gaseous Rh(SiH3)(CO)3⁻, doublet, anion of: tricarbonyl(silyl)rhodium | ωB97X-D3(BJ) | Rh–Si distance: 2.323 Å | centre-to-ligand Rh–C distance: 1.911 Å | carbon–rhodium–carbon angle: 120 ° | bond angle ∠(C–Rh–Si): 91 °